Compound, Symmetry, Method, Ratio of absorption cross-section to particle volume for a small sphere suspended in water at wavelengths of 400 to 700 nm [μm²/μm³], Ratio of absorption cross-section to particle volume for a small sphere suspended in water at wavelengths of 700 to 1350 nm [μm²/μm³]
Y3Al4, No. 71, DFT-r2SCAN, 17, 6.0
Sc2Pd2Sn, No. 166, DFT-r2SCAN, 14, 4.4
La4Sn5Si2, No. 10, DFT-r2SCAN, 16, 5.4
Y4BiSeS2, No. 10, DFT-r2SCAN, 21, 10